Calculated properties

1. Mn6Cu5AuGa6 (No. 12), dopants close together: HSEsol density of states within about 0.4 eV of the Fermi level 0.316 states/eV per atom, spin polarisation near the Fermi level -49.73 %, net spin moment of the cell 45.83 μB, largest spin moment on one atom 4.085 μB
2. MgCd3STe3 (R3m), (11-20) surface, 6.7 Å film: DFT (PBEsol) surface energy 0.31 J/m2
3. Ga2PBi (I-42d): DFT (r2SCAN) formation energy -0.21 eV/atom
4. HfZr4NbN6 (No. 156), Se-for-N substitution (site 6 of 6), 1 in every 18 substituted: DFT (PBEsol) density of states within about 0.4 eV of the Fermi level 0.343 states/eV per atom
5. YFePdSi2 (No. 119), (100) surface, d_slab = 11.8 Å: SevenNet-l3i5 (machine-learned potential) surface energy 1.45 J/m2
6. Fe3Al2Ge (No. 194), (10-10) surface, d_slab = 12.6 Å: hybrid DFT (HSE06) density of states within about 0.2 eV of the Fermi level 0.317 states/eV per atom, spin polarisation near the Fermi level -17.79 %, largest spin moment on one atom 2.849 μB
7. Mn2ZnC (No. 194): PET-OMat-S (machine-learned potential) elastic constant C44 85.90 GPa, Poisson's ratio (Hill average) 0.271
8. BaPt4B4 (No. 87): rev-vdW-DF2 density of states within about 0.4 eV of the Fermi level 0.233 states/eV per atom
9. Ag5Sn (No. 65): r²SCAN+D3(BJ) (remark: doubtful: it includes the strain energy of another functional's geometry) formation energy 0.02 eV/atom
10. ordered Sb2S0.5Se0.5Te2 (No. 8): r²SCAN+D3(BJ) hole mass (harmonic mean over directions) 0.271 m_e
11. C11b molybdenum digermanide, Nb-for-Mo substitution, 1 in every 9 substituted: DFT (r2SCAN) lattice constant a 3.326 Å, lattice constant c 8.231 Å, mean distance from the doped site to its 10 nearest neighbours 2.734 Å, change in volume per atom 0.877 %
12. ordered CrW0.5Mo0.5C2 (No. 25), neutral Mo antisite on the W site, cell size N_atoms = 32: DFT (r2SCAN) density of states within about 0.4 eV of the Fermi level 0.279 states/eV per atom
13. ScSbS3 (No. 11), freestanding sheet, 2-layer slab: HSE06+D3(BJ) electron affinity 4.52 eV
14. potassium tantalum oxide (No. 12): hybrid DFT (HSE06) lattice constant a 10.60 Å, lattice constant b 3.823 Å, lattice constant c 7.610 Å
15. CaNi2In2 (No. 12): DFT (r2SCAN) density of states within about 0.2 eV of the Fermi level 0.607 states/eV per atom
16. ordered TaW0.25Mo0.75 (No. 47), neutral Ta vacancy defect (next to 4 Mo and 4 W), cell size N_atoms = 32: DFT (r2SCAN) density of states within about 0.4 eV of the Fermi level 0.784 states/eV per atom